crystal, symmetry, case, theory, remark, result
LiNi5, Cmmm, -, PBEsol+SOC, -, theoretical energy band gap 0.00 eV
LiTaO2, P63/mmc, -, vdW-DF-C09, -, mean atomic volume 9.5 A^3/atom
TaCu3, P63/mmc, -, r2SCAN meta-GGA, -, mean atomic volume 13.2 A^3/atom
Fe3Pt12Al, P4/mmm, +2.25% biaxial strain in the (001) plane, GGA-PBEsol, -, (001) out-of-plane strain -2.733 %
In3PAs2, Cm, -, HISS, doubtful: it includes the strain energy of another functional's geometry, energy relative to the Pm ordering with 44% unlike pairs 2.000 meV per atom
NbRh2, I4/mmm, -, r2SCAN meta-GGA, -, ΔEf -0.31 eV/atom
MgBeCd4Se6, P3m1, on the lattice of MgBeZn4Se6, HSE06 hybrid DFT, -, theoretical smallest direct gap 2.207 eV
AlNi7, P2/m, -, r2SCAN meta-GGA, -, Ni-site bond length averaged over the 12 nearest neighbours 2.483 Å